Calculated properties

With HSE06, we obtain for tetragonal Zn2TiO4 a total magnetic moment per atom of 0.00 μB/atom.

With r2SCAN, we obtain for Ba2CuO2Br [R-3m] a total magnetic moment per atom of 0.00 μB/atom.

With vdW-DF3-opt2, we obtain for Ta2NbSe2S4 [Cmcm] a total magnetic moment per atom of 0.00 μB/atom.

Calculations on Cu2HgSnSe4 [I-4] with r2SCAN+rVV10 yield a total magnetic moment per atom of 0.00 μB/atom.

With r2SCAN, we obtain for BaNd2Cr2O7 [I4/mmm] (remark: 4f moments left out) a total magnetic moment per atom of 0.00 μB/atom.

Calculations on Zr3Cd3N [Fd-3m] with r2SCAN+rVV10 yield a total magnetic moment per atom of 0.00 μB/atom.

Calculations on Tm2Ti2O7 [Fd-3m] with HSE06 (remark: 4f moments left out) yield a total magnetic moment per atom of 0.00 μB/atom.

With r2SCAN, we obtain for Ba6Ru3O12Cl2 [P-3m1] a total magnetic moment per atom of 0.00 μB/atom.

Calculations on TaNbO4 [I41/a] with r2SCAN yield a total magnetic moment per atom of 0.00 μB/atom.

With r2SCAN+rVV10, we obtain for CuHg2GaSe4 [I-42m] a total magnetic moment per atom of 0.00 μB/atom.

With r2SCAN, we obtain for HfZr3C2 [R-3m] a total magnetic moment per atom of 0.00 μB/atom.

Calculations on RbPbBr3 [Cmcm] with r2SCAN+rVV10 yield a total magnetic moment per atom of 0.00 μB/atom.

Calculations on AgCuI2 [I-42d] with r2SCAN yield a total magnetic moment per atom of 0.00 μB/atom.

With r2SCAN+rVV10, we obtain for ZrSBr [Pmmn] a total magnetic moment per atom of 0.00 μB/atom.

Calculations on Tb2ZrAl9 [P4/mmm] with r2SCAN (remark: 4f moments left out) yield a total magnetic moment per atom of 0.00 μB/atom.

With r2SCAN, we obtain for K24Ag7SbF48 [P-1] (remark: the magnetic order is undecided) a total magnetic moment per atom of 0.12 μB/atom.

With r2SCAN, we obtain for Cu7Sn4ReSe4S8 [P1] a total magnetic moment per atom of 0.00 μB/atom.

Calculations on rock salt YTe with r2SCAN yield a total magnetic moment per atom of 0.00 μB/atom.

With revTPSS, we obtain for FeIr5 [Cmmm] a total magnetic moment per atom of 0.00 μB/atom.

With r2SCAN, we obtain for Ag24Mg7CrF48 [P-1] (remark: the magnetic order is undecided) a total magnetic moment per atom of 0.05 μB/atom.

Calculations on SnTa2O6 [C2/c] with r2SCAN yield a total magnetic moment per atom of 0.00 μB/atom.

Calculations on Lu3Pd2Ga9 [Immm] with r2SCAN+rVV10 yield a total magnetic moment per atom of 0.00 μB/atom.

With r2SCAN+rVV10, we obtain for Mg2Ga2Se4S [P-3m1] a total magnetic moment per atom of 0.00 μB/atom.

Calculations on Rh13Pt3 [Amm2] with r2SCAN yield a total magnetic moment per atom of 0.00 μB/atom.

Calculations on Sc5Ni2Bi [I4/mcm] with r2SCAN (remark: the magnetic order is undecided) yield a total magnetic moment per atom of 0.14 μB/atom.

With HSE06, we obtain for TiMoN2 [Pmmn] a total magnetic moment per atom of 0.00 μB/atom.

Calculations on VB [R-3m] with r2SCAN yield a total magnetic moment per atom of 0.00 μB/atom.

Calculations on Mg3CdSe4 [P-43m] with HSE06 yield a total magnetic moment per atom of 0.00 μB/atom.

Calculations on Cs24Cr7MoO28 [P1] with HSE06 (remark: the magnetic order is undecided) yield a total magnetic moment per atom of 0.07 μB/atom.

With PBEsol, we obtain for LiCu2Sn [P63/mmc] a total magnetic moment per atom of 0.00 μB/atom.

With r2SCAN, we obtain for InGa7N8 [Cm] a total magnetic moment per atom of 0.00 μB/atom.

Calculations on Mg6Bi2PN [Fm-3m] with r2SCAN yield a total magnetic moment per atom of 0.00 μB/atom.